## Cu2ZrYGe2 (#187)
r2SCAN+SOC results
average volume per atom: 17.8 A^3/atom